Simulation summary

1. BaAlSnH, (11-20)-oriented film, around 11 Å in thickness, indices relative to the ordered structure's axes, outermost H exchanged for F: PBEsol ionization potential 3.9 eV
2. K2HgTe2 (space group C2/m), (010) surface, 7.0 Å film: HISS ionization potential 5.5 eV
3. PbAt2 (space group R-3m, no. 166), two-dimensional (2D) nanosheet, N = 2 layers: rVV10 ionization potential 5.9 eV
4. Ga2AlN2P (space group Imm2, no. 44), (100) surface, 6.8 Å slab: r2SCAN ionization potential 5.7 eV
5. BaAl2Te4 (space group P4/nbm, no. 125), (100) surface, 8.4 Å slab: HSE06 ionization potential 6.1 eV
6. Sr2AuSb (space group Fm-3m), (110) surface, 13.7 Å film: HSE06 ionization potential 3.3 eV
7. Rb2NbO3F, (100)-oriented film, with a thickness of about 10 Å: HSEsol ionization potential 4.7 eV
8. SrGeF6 (space group Fm-3m, no. 225), (110) surface, 8.9 Å slab: r2SCAN ionization potential 8.1 eV
9. Cd3Hg2Se2Te3 (space group Cm, no. 8), (010) surface, 9.0 Å slab: PBEsol ionization potential 5.3 eV
10. Cs2UO4 (space group I4/mmm, no. 139), (100) surface, 10.9 Å slab: PBEsol ionization potential 3.4 eV
11. KTlCl2 (space group R3m, no. 160), (11-20) surface, 10.8 Å slab: r2SCAN ionization potential 5.8 eV
12. KLi2SbSe4 (space group I-42m, no. 121), (100) surface, 7.0 Å slab: mBEEF ionization potential 6.2 eV
13. BaGaAl (space group P4/nmm, no. 129), (100) surface, 4.4 Å slab: PBEsol ionization potential 2.8 eV
14. SnTeS4, two-dimensional (2D) nanosheet: r2SCAN ionization potential 6.2 eV
15. α-LiMgN (space group F-43m, no. 216), (110) surface, 5.3 Å slab: r2SCAN+rVV10 ionization potential 4.1 eV
16. InGa2P2Sb (space group Imm2), (010) surface, 8.2 Å film: PBEsol ionization potential 4.4 eV
17. ordered PtS0.5Se1.5, neutral Pt_Se (site 1 of 2) in a sheet, supercell of 24 atoms: MS2 (remark: doubtful) ionization potential 6.0 eV
18. Cs2SiH6 (space group P-3m1, no. 164), (11-20) surface, 8.6 Å slab: EV93 ionization potential 3.7 eV
19. ordered Cd0.5Zn0.5S (space group Pmn2_1, no. 31), (110) surface, 3.4 Å slab: r2SCAN ionization potential 6.1 eV
20. In4AlN5 (space group Cm), (010) surface, 3.4 Å film: HSE06 (remark: doubtful: the cells may differ in a second way, such as a distortion that only some of them made, so their differences needn't come from the stated change) ionization potential 5.6 eV
21. PbSnS2 (space group Pmmn, no. 59), (100) surface, 4.1 Å slab: TASK ionization potential 4.9 eV
22. Cd5STe4 (space group Cm), (010) surface, 9.0 Å film: r2SCAN+D4 ionization potential 5.6 eV
23. Cs2InCrI6 (space group Fm-3m, no. 225), (110) surface, 8.3 Å slab: HISS (remark: not the ground state) ionization potential 6.5 eV
24. InSbSe3, sheet: PBEsol ionization potential 5.2 eV